Simulation summary

We ran r2SCAN on monoclinic Y6SbAs2S3 [C2/m] and found that its principal EFG component V_zz at the Sb site is 1.84 ×10²¹ V/m², its electric field gradient asymmetry η at the antimony nucleus is 0.63, its abs(C_Q) for Sb is 24.2 MHz, its highest nuclear quadrupole resonance frequency of antimony is 6.81 MHz, its principal EFG component V_zz at the As site is 1.95 ×10²¹ V/m² and its electric field gradient asymmetry η at the arsenic nucleus is 0.03.